Calculated properties

- oxygen vacancy near the a-La$_2$O$_3$/a-SiO$_2$ interface, 3.1 Å into the amorphous La2O3 from interface 1, at a site bonded to 4 La: HSE06 (remark: one site in one model; the glass itself may hold the carrier; this method missed its lab check; includes rebonding) E − E$_V$ of amorphous La$_2$O$_3$ for the vertical 0 → +1 transition 3.12 eV, lattice relaxation energy following the vertical 0 → +1 transition 1.03 eV, total mass-weighted displacement, +1/0 7.4 amu^½ Å